DFT results

Ru2Rh2Co (space group Immm) by PBEsol+DMFT => max. long-lived d moment (PM state) 0.509 Bohr magnetons, largest instantaneous d-shell magnetic moment 1.597 Bohr magnetons, quasiparticle mass renormalization 1.450
Mo2Mn3Fe (space group R-3m) by MS2 (remark: doubtful: the average over energy may be far from the value at the Fermi level itself, and can even change the other way) => average DOS within approximately ±0.4 eV of the Fermi level 1.034 states/eV per atom
TiMoAlN (space group P-3m1) by r2SCAN => average DOS within approximately ±0.4 eV of the Fermi level 0.599 states/eV per atom
stannite Cu2CdSiTe4, point defect Bi_{Cu}, 1/8 substitution by optPBE-vdW (remark: doubtful: it includes the strain energy of another functional's geometry) => energy of substitution 2.20 eV
ZrTaC2 (space group C2/m), (010) facet, film thickness 8.0 Å by r2SCAN => electron work function 3.52 eV
VNi2Te3 (space group P21/m), sheet, 2 layers by r2SCAN => average DOS within approximately ±0.2 eV of the Fermi level 0.562 states/eV per atom
Al2Se5 (space group C2/m), neutral Se vacancy (3-fold site), 42-atom cell by HSE06+D3(BJ) (remark: doubtful: the cell's symmetry or starting geometry may have kept it from a lower structure) => calculated maximum bandgap in the neighbourhood of the Fermi energy 2.128 eV, calculated gap between the highest occupied and lowest unoccupied levels 2.128 eV
TiNbAu8 (space group P4/m) by LDA => net spin moment 0.00 μ_B/atom
SnSSe (space group C2/m), free-standing 2D crystal, 1 ML by HSEsol => calculated lowest direct band-gap energy E_dir 1.742 eV
CrGeO4 (space group I4_1md), (110) facet, film thickness 8.8 Å by r2SCAN => average DOS within approximately ±0.2 eV of the Fermi level 0.283 states/eV per atom, spin polarization near the Fermi level 100 %, highest spin magnetic moment among all atomic sites 2.136 Bohr magnetons
HfZr5Ru4 (space group P4/mmm) by HSE06 => average DOS within approximately ±0.2 eV of the Fermi level 0.347 states/eV per atom
Co2PtNi2 (space group R-3m), (10-11) facet, film thickness 6.7 Å by r2SCAN => net spin moment 1.18 μ_B/atom
In5P3AsSb (space group Cm), point defect Va_{P} (q = 0) (site 2 of 3), 30 atoms per supercell, pure elements as reference by HSE06 (remark: doubtful: it includes the strain energy of another functional's geometry) => defect formation energy 2.78 eV
TaFe2Pt (space group I-4m2), (100) facet, film thickness 3.7 Å by PBEsol => calculated VBM–CBM gap 0.00 eV
Pd2Au5Ag2 (space group C2/m), (100) facet, film thickness 8.5 Å by r2SCAN => calculated VBM–CBM gap 0.00 eV
Zn4SSe2Te (space group R3m), (11-20) facet, film thickness 6.0 Å by r2SCAN+D3(BJ) => specific surface energy 0.52 J/m^2
corundum-type V2O3, (11-20) facet, film thickness 4.8 Å by r2SCAN => electron work function 4.03 eV [experiment: V2O3 (R-3c): work function = 4.9 eV (photoemission spectroscopy)]
CaCu2Al (space group R-3m), (11-20) facet, film thickness 12.6 Å by SOGGA => electron work function 3.96 eV
SrAg2Al2 (space group I4/mmm), (100) surface, 6.5 Å film by SCAN+rVV10 (remark: doubtful: it includes the strain energy of another functional's geometry) => specific surface energy 1.06 J/m^2
La2IrRhB2N2 (space group P-4m2) by PET-OMAD-S (machine-learned potential) => C11 225.4 GPa, C12 121.4 GPa, C13 90.52 GPa, C33 283.9 GPa, C44 -49.60 GPa
Li2MnF5 (space group P-1), point defect O_{F} (next to 2 Li and 2 Mn), 1/20 substitution by HSE06 => calculated maximum bandgap in the neighbourhood of the Fermi energy 3.558 eV, calculated gap between the highest occupied and lowest unoccupied levels 3.558 eV, total spin moment ms of the cell 1 Bohr magnetons, highest spin magnetic moment among all atomic sites 3.464 Bohr magnetons
Nb2Ru2CN (space group Imma) by PBEsol => ΔHf -0.52 eV per atom
Ta7W5 (space group Cmmm), neutral W-on-Ta antisite (next to 8 Ta), 24-atom cell by r2SCAN => average DOS within approximately ±0.4 eV of the Fermi level 0.762 states/eV per atom
HgZn3Te4 (space group Pm), point defect Va_{Te} (q = 0) (site 3 of 4), 32 atoms per supercell, pure elements as reference by MACE-MPA-0 (machine-learned potential) => defect formation energy 1.70 eV
Sc2NiIn (space group P4/mmm), (110) facet, film thickness 6.7 Å by HSE06 => calculated VBM–CBM gap 0.00 eV
NiCu3 (space group P4/mmm), neutral O interstitial, 32-atom cell by HSE06 => average DOS within approximately ±0.4 eV of the Fermi level 0.332 states/eV per atom
Co4PtNi8 (space group C2/m) by SevenNet-0 (machine-learned potential) => ΔHf 0.01 eV per atom
LiCdPSe4 (space group I-4), point defect Zn_{Li}, 1/5 substitution by PBEsol => energy of substitution 1.95 eV
Cd2STe (space group Pmn2_1), (100) facet, film thickness 8.7 Å by PBEsol => calculated lowest direct band-gap energy E_dir 1.558 eV
NbW2Rh3Al6 (space group Cmmm) by PET-OMat-S (machine-learned potential) => ΔHf -0.51 eV per atom
Mg2Zn2Al, (100) film, about 13 Å thick (on the ordered crystal's own axes), with Ca for the outermost Mg by PBEsol => average DOS within approximately ±0.2 eV of the Fermi level 0.425 states/eV per atom
LiNbO3-type ZnGeO3 (space group R3c), point defect B_{Ge}, 1/8 substitution by r2SCAN+D3(BJ)-ATM => energy of substitution 1.06 eV